DFT results

[DD-r²SCAN] ordered Hf0.5Zr0.5O2 [Pc, no. 7], Y_Zr-N_O associate, chemically ordered alloy, most stable configuration at every charge state (remark: the supercell may bias an open shell's anisotropy; not checked against measurements): rate of change of the formation energy with equibiaxial tensile strain in (001), charge +1, Fermi level at the top of the valence band = -200 meV/%, formation energy change per unit tensile strain under [100] uniaxial stress, q = +1, EF at the valence band maximum = -12 meV/%